Calculated properties

When the reaction Ge-O-H* + AlMe3 → Ge-O-AlMe2* + CH4 (next cycle's ligand exchange; following O-H* + GeCl4 → O-GeCl3* + HCl and then O-GeCl3* + H2O → O-GeCl2(OH)* + HCl and then O-GeCl2(OH)* + H2O → O-GeCl(OH)2* + HCl and then O-GeCl(OH)2* + H2O → O-Ge(OH)3* + HCl; the grafted Ge is bonded to one O of the surface) on α-cristobalite SiO2(101) with 4.9 single silanols per nm² (1.63 nm² cell) is calculated with r²SCAN+rVV10 (remark: this method missed its lab check on barriers), the forward barrier from the adsorbed state is 0.53 eV, the TS energy relative to isolated reactants is -0.72 eV and the reverse barrier from the adsorbed products is 1.61 eV.
When the reaction O-SnI3* + H2O → O-SnI2(OH)* + HI (co-reactant's ligand exchange; following O-H* + SnI4 → O-SnI3* + HI; the grafted Sn is bonded to one O and two OH of the surface) on hydroxylated β-Ga2O3(010) surface (5.8 terminal OH nm⁻², 5.8 bridging OH nm⁻²) (surface supercell of 1.37 nm²) is calculated with ωB97M-V//r²SCAN+rVV10 (remark: r2SCAN+rVV10 missed its lab check on barriers; a higher saddle may lie on the way; the barrier may be largely the molecule's release from another site; the saddle covers only part of the step), the Ea (relative to the adsorbed state) is 1.32 eV, the ETS relative to separated reactants is 0.44 eV and the max(Ej − Ei) over all states i and later states j of the reaction path, including the desorbed state is 1.56 eV.
When the etch step H(g) → H (on the site's own Si), with none of the surface's bonds parted (the first reaction of H• near the Si-Si chain bond of (*Si)(*SiF)2SiF) on F-terminated Si(110) (one F per surface Si atom) (in-plane cell area of 1.25 nm²) is calculated with r²SCAN+rVV10 (remark: this method missed its lab check on barriers; another bond may react more easily; no saddle was found; semilocal DFT tends to lower or remove radicals' barriers), the activation barrier with respect to the path's initial configuration is 0.00 eV.
We ran HSE06-D3(BJ)//r²SCAN+rVV10 on the reaction O-H* + SiI4 → O-SiI3* + HI (first ligand exchange) on hydroxylated α-phase Al2O3(0001) at 15.3 bridging OH per nm² (simulation cell of area 1.37 nm²) (remark: r2SCAN+rVV10 missed its lab check on barriers) and found that its forward barrier from the adsorbed state is 1.23 eV, its TS energy relative to isolated reactants is 0.32 eV, its activation energy of the back reaction from an intermediate is 1.59 eV and its overall barrier Eb (biggest climb from any state to a downstream state, up to and including desorption) is 1.23 eV.
When the reaction SnH2* → SnH* + H* (decomposition of an adsorbed fragment; the group's H moves to a surface Ge atom that is two bonds from its site) bridging the two atoms of one dimer (Ge and Ge) on otherwise clean Ge(001)-2×1 (2.56 nm² cell) is calculated with rev-vdW-DF2//r²SCAN+rVV10 (remark: r2SCAN+rVV10 missed its lab check on barriers), the activation barrier is 0.33 eV and the ΔE‡_rev is 1.37 eV.
We ran RPBE//r²SCAN+rVV10 on the reaction N-Ta(NMe2)4* + NH3 + NH3 → N-Ta(NH2)(NMe2)3* + HNMe2 + NH3 (co-reactant's ligand exchange; following N-H* + Ta(NMe2)5 → N-Ta(NMe2)4* + HNMe2; the grafted Ta is bonded to one NH of the surface) on (0001)-oriented beta-Si3N4 with surface concentrations of 6.0 NH2/nm2 and 6.0 NH/nm2 (simulation cell of area 1.50 nm²) (remark: r2SCAN+rVV10 missed its lab check on barriers) and found that its forward barrier from the adsorbed state is 1.56 eV, its TS energy relative to isolated reactants is 1.62 eV, its reverse Ea, largest rise from a local minimum to a saddle along the reverse path is 1.99 eV and its overall barrier Eb (biggest climb from any state to a downstream state, up to and including desorption) is 1.62 eV.
We ran HSE06-D3(BJ)//r²SCAN+rVV10 on the etch step (*Ge)2(*SiH)Ge• + SF6(g) → (*Ge)2(*SiH)GeF + SF5(g) (the dangling bond taking F from SF6) on H-terminated Si0.5Ge0.5(100)-(2×1) with one H per dimer atom (in-plane cell area of 1.22 nm²) (remark: this method missed its lab check on barriers; one random arrangement of the alloy; semilocal DFT tends to lower or remove radicals' barriers) and found that its forward barrier from the adsorbed state is 0.67 eV, its TS energy relative to isolated reactants is 0.42 eV, its reverse barrier from the adsorbed products is 1.16 eV and its max(E_later − E_earlier) over all pairs of states on the reaction pathway, desorption included is 0.67 eV.
We ran r²SCAN+rVV10 on the reaction NH3(g) → NH2* + H* (dissociative adsorption; NH2 goes to the Ga atom and H to the N atom) at two bonded surface atoms (bare Ga and bare N) on clean GaN(10-10), strained by +1.5% in its plane (1.35 nm² cell) (remark: this method missed its lab check on barriers) and found that its Ea (relative to the adsorbed state) is 0.81 eV, its ETS relative to separated reactants is -0.81 eV and its ΔE‡_rev is 1.15 eV.